Task: estimate the DFT (r2SCAN) result for Ca2 Ge2 O10 Ti1 Zr1 (space group P-1).
Answer: magnetization M 0.0 μB/atom

Q: What does DFT (r2SCAN) give for β-calcium digermanide?
A: The crystallographic density Dx is 4.38 g/cm^3, the energy above the lowest-energy combination of other phases is -44 meV atom⁻¹, the cohesive energy per atom is 3.84 eV per atom and the N(EF) is 0.11 per eV per atom.

Q: What does DFT (r2SCAN) give for Nb1 Rh5 (space group Cmmm)?
A: The crystallographic density Dx is 11.79 g/cm^3, the energy above the lowest-energy combination of other phases is 12 meV atom⁻¹, the cohesive energy per atom is 5.98 eV per atom and the N(EF) is 0.73 per eV per atom.

Q: What does r2SCAN+rVV10 give for Sr2GaPS5 (space group Pnma) (no spin)?
A: The volume is 23 A^3/atom.

Q: What does DFT (r2SCAN) give for Ni1 P1 Ti1 (space group Pnma)?
A: The crystallographic density Dx is 6.19 g/cm^3, the energy above the lowest-energy combination of other phases is -111 meV atom⁻¹, the cohesive energy per atom is 5.37 eV per atom and the N(EF) is 0.62 per eV per atom.

Q: What does DFT (r2SCAN) give for Mg2 Rb2 S3 (space group C2/m)?
A: The shear modulus μ is 15 GPa and the Young's modulus E is 38 GPa.

Task: estimate the DFT (r2SCAN) result for B4 Cr3 Ta2 (space group C2/m).
Answer: crystallographic density Dx 10.19 g/cm^3, energy above the lowest-energy combination of other phases 124 meV atom⁻¹, cohesive energy per atom 6.16 eV per atom and N(EF) 0.37 per eV per atom

Q: What does r2SCAN+U give for NiAl2O4 (nickel aluminate) (space group Imma)?
A: The calculated Eg (direct) is 2.99 eV.